We ran r²SCAN on HSE06 geometries on Sc on Hf's site next to Ta on Hf's site in monoclinic HfO2 (P21/c) (charge -1, spin 1/2, about C1 symmetry) and found that its sum of Hf atomic spin populations is 0.10 electrons, its sum of O atomic spin populations is 0.25 electrons, its sum of Sc atomic spin populations is 0.00 electrons and its sum of Ta atomic spin populations is 0.64 electrons.